DFT results

Compound & Case & Method & Remark & log10 k$_{ads}$→TS (k in s⁻¹) at 300 °C & log10 k$_{ads}$→TS (k in s⁻¹) at 400 °C \\
\hline
α-cristobalite SiO$_2$(101) terminated by 4.9 non-geminal single silanol groups per nm² & reaction O-CrO2Cl* + H2O → O-CrO2(OH)* + HCl (co-reactant's ligand exchange; following O-H* + CrO2Cl2 → O-CrO2Cl* + HCl; the grafted Cr is bonded to one O of the surface), 1.63 nm² supercell & transition-state theory on rev-vdW-DF2//r²SCAN+rVV10 & r2SCAN+rVV10 missed its lab check on barriers; the products lie above the transition state & 5.8 & 6.9 \\
β-Si3N4(0001) with 6.0 NH2 and 6.0 NH per nm² & reaction CoCp(CO)2 → Co(C5H5)(CO)* + CO (neutral ligand's displacement), 1.50 nm² cell & transition-state theory on rev-vdW-DF2//r²SCAN+rVV10 & not checked against measurements; a spin crossing wasn't calculated; its electronic state is in doubt & -0.4 & 1.5 \\